La on Hf's site in a stack of monoclinic HfO2(010) between TiN(001) electrodes with 3.7 more O per nm², 2.8 Å from the electrode's outer plane at interface 1, at a site bonded to 6 O, 9.4×10¹³ per cm² | LAK (remark: one site in one model) | Bader electron transfer from the defect to the electrode: -0.27 | Q$_{Bader}$(La): 2.17 e
interstitial O in a stack of monoclinic HfO2(001) between TaN(001) electrodes, 1.9 Å from the electrode's outer plane at interface 1, 7.5×10¹³ per cm² | HSE06 (remark: one site in one model; the defect moves or rebonds away from this site) | Bader electron transfer from the defect to the electrode: 0.00 | Q$_{Bader}$(O): -1.33 e
Al-for-Hf substitution in the W(110)/a-HfO$_{2}$/W(110) stack (excess O: 6.2 nm⁻²), interface #1, 3.1 Å from the electrode's outermost atomic layer, in amorphous HfO$_{2}$, CN = 7 (O), 8.8×10¹³/cm² | LAK (remark: one site in one model) | Bader electron transfer from the defect to the electrode: -0.38 | Q$_{Bader}$(Al): 2.60 e
an O vacancy in a stack of orthorhombic Hf0.5Zr0.5O2 between TiN(111) electrodes with 5.6 more O per nm², 4.1 Å from the electrode's outer plane at interface 1, in the orthorhombic Hf0.5Zr0.5O2, at a site bonded to 2 Hf + 2 Zr, 6.3×10¹³ per cm² | HSE06 (remark: one site in one model; includes a false magnetism of the electrode) | Bader electron transfer from the defect to the electrode: -0.47 | shortest Hf-Hf distance across the vacancy: 3.28 Å
Al on Hf's site in a stack of monoclinic HfO2(010) between Mo(110) electrodes with 5.6 more O per nm², 3.3 Å from the electrode's outer plane at interface 1, in the monoclinic HfO2, at a site bonded to 7 O, 9.4×10¹³ per cm² | LAK (remark: one site in one model; includes another atom's leaving its site) | Bader electron transfer from the defect to the electrode: -0.53 | Q$_{Bader}$(Al): 2.59 e
N on O's site in a stack of amorphous HfO2 between Ti3AlC(001) electrodes, 1.6 Å from the electrode's outer plane at interface 1, at a site bonded to 1 Al + 2 Hf, 7.2×10¹³ per cm² | HSE06 (remark: one site in one model; run without spin) | Bader electron transfer from the defect to the electrode: -0.41 | Q$_{Bader}$(N): -2.00 e
an O vacancy in a stack of amorphous ZrO2 between Pt(111) electrodes, 2.1 Å from the electrode's outer plane at interface 1, at a site bonded to 1 Pt + 3 Zr, 9.9×10¹³ per cm² | r²SCAN (remark: one site in one model) | Bader electron transfer from the defect to the electrode: 0.90 | shortest Zr-Zr distance across the vacancy: 3.54 Å
F_O in an amorphous-ZrO$_{2}$ stack between TiN(001) electrodes carrying 5.2×10¹⁴ additional O per cm², interface 1, 1.9 Å from the electrode's outermost plane, site bonded to 1 Ti and 2 Zr, 8.6×10¹³ /cm² | HSE06 (remark: one site in one model) | Bader electron transfer from the defect to the electrode: 0.36 | Q$_{Bader}$(F): -0.81 e
interstitial H in an amorphous SiO$_{2}$ stack with Mo(110) electrodes on both sides and 1.8 extra O per nm², interface 1, 1.0 Å from the electrode's surface plane, 8.9×10¹³ /cm² | HSE06 (remark: one site in one model) | Bader electron transfer from the defect to the electrode: -0.43 | Q$_{Bader}$(H): -0.46 e
Ti on Al's site in a stack of amorphous Al2O3 between TiN(001) electrodes, 2.0 Å from the electrode's outer plane at interface 1, at a site bonded to 4 O, 8.6×10¹³ per cm² | r²SCAN (remark: one site in one model; the defect moves or rebonds away from this site) | Bader electron transfer from the defect to the electrode: 0.02 | nearest-neighbour distance of the Ti atom (Ti–O): 1.91 Å | Q$_{Bader}$(Ti): 2.00 e
an O vacancy in a stack of amorphous SiO2 between TaN(001) electrodes with 4.0 more O per nm², 2.2 Å from the electrode's outer plane at interface 1, at a site bonded to 1 Si + 1 Ta, 8.0×10¹³ per cm² | PBEsol (remark: one site in one model) | Bader electron transfer from the defect to the electrode: 0.28
C replacing O in the Mo(110) / a-Al$_{2}$O$_{3}$ / Mo(110) stack with 6.2 O atoms per nm² in excess, interface 1, 0.9 Å from the electrode's outermost plane, site bonded to 1 Al and 3 Mo, 8.9×10¹³ /cm² | PBEsol (remark: one site in one model; the defect moves or rebonds away from this site; includes another atom's leaving its site) | Bader electron transfer from the defect to the electrode: -0.30 | Q$_{Bader}$(C): -1.71 e
Nb on the Hf site of an amorphous HfO$_{2}$ film stacked between Ru(0001) electrodes, interface 1, 2.5 Å from the electrode's outermost plane, site bonded to 5 O and 3 Ru, 10.5×10¹³ /cm² | PBEsol (remark: one site in one model) | Bader electron transfer from the defect to the electrode: 0.01 | Q$_{Bader}$(Nb): 2.17 e
interstitial O in the stack W(110)/amorphous Al$_{2}$O$_{3}$/W(110), with 6.2 additional O/nm², interface 2, 1.3 Å from the electrode's surface plane, 8.8×10¹³ /cm² | HSE06 (remark: one site in one model; unstable Bader basins) | Bader electron transfer from the defect to the electrode: -1.13 | Q$_{Bader}$(O): -1.37 e
interstitial O in a stack with an a-Al$_{2}$O$_{3}$ dielectric and Ru(0001) top and bottom electrodes, interface 1, 1.4 Å from the electrode's surface plane, 10.5×10¹³ /cm² | LAK (remark: one site in one model) | Bader electron transfer from the defect to the electrode: -1.06 | Q$_{Bader}$(O): -1.38 e
O vacancy in a stack of orthorhombic Hf0.5Zr0.5O2 between W(001) electrodes, o-Hf$_{0.5}$Zr$_{0.5}$O$_{2}$, interface 1, distance to outer electrode plane 4.1 Å, first shell 1 Hf + 2 Zr, 7.5×10¹³/cm² | HSE06 (remark: one site in one model) | Bader electron transfer from the defect to the electrode: -0.02 | minimum Zr–Hf separation across the vacancy: 3.43 Å
N replacing O in the Ru(0001) / a-SiO$_{2}$ / Ru(0001) stack with 1.1 O atoms per nm² in excess, interface #1, 4.4 Å from the electrode's outermost atomic layer, in amorphous SiO$_{2}$, CN = 2 (Si), 10.5×10¹³/cm² | LAK (remark: one site in one model) | Bader electron transfer from the defect to the electrode: -0.45 | Q$_{Bader}$(N): -2.20 e
N on O's site in a stack of amorphous Ta2O5 between TiN(001) electrodes, 2.1 Å from the electrode's outer plane at interface 1, at a site bonded to 2 Ta + 1 Ti, 8.6×10¹³ per cm² | r²SCAN (remark: one site in one model) | Bader electron transfer from the defect to the electrode: -0.30 | nearest-neighbour distance of the N atom (N–Ta): 1.92 Å | Q$_{Bader}$(N): -1.52 e
H on O's site in a stack of monoclinic HfO$_{2}$(010) between Pt(111) electrodes, interface 1, 1.7 Å from the electrode's outermost plane, site bonded to 2 Hf and 1 Pt, 9.4×10¹³ /cm² | HSE06 (remark: one site in one model; run without spin) | Bader electron transfer from the defect to the electrode: 0.73 | Q$_{Bader}$(H): -0.18 e